First-principles data

zinc-blende GaAs [F-43m], Pt on Ga's site, charge +1, spin 1, about Cs symmetry, nucleus: As with 4 Ga at 2.45 to 2.46 Å, 6.18 Å from the atom with the most spin by DD-PBE0 on HSE06 geometries (remark: the ground state is unsure; sensitive to the k-mesh; the isotropic part lacks core polarization) -> isotropic hyperfine coupling to arsenic-75 20.6 MHz, b(⁷⁵As) (anisotropic hf term, A∥ = a + 2b) 4.31 MHz